DFT results

Q: What does r²SCAN give for the Sn-doped Σ3(110) twist grain boundary in bcc molybdenum (1 solute atom per 0.84 nm²) (remark: not checked against measurements)?
A: The E_seg^FS (substitutional site in bulk Mo → most stable site on either fracture surface, negative = bound) is -2.37 eV.